Calculated properties

crystal; symmetry; system; method; absolute value of the Seebeck coefficient S at n = 10¹⁸ cm⁻³ (n-type, same model) [μV/K]; electron density-of-states effective mass (HSE06) [mₑ]
HgMgO2; R-3m, #166; carriers: electrons; PBEsol, with HSE06's band energies; 530; 1.99
WSeS; R3m, #160; carriers: electrons; PBEsol, with HSE06's band energies; 450; 1.15